| Crystal | Symmetry | System | Theory | Remark | Density of states within about 0.4 eV of the Fermi level [states/eV per atom] |
|---|---|---|---|---|---|
| Y3Cu4Ge4 | Immm | -1.5% uniaxial deformation along [001] | HSE06 | doubtful: the average over energy may be far from the value at the Fermi level itself, and can even change the other way | 0.182 |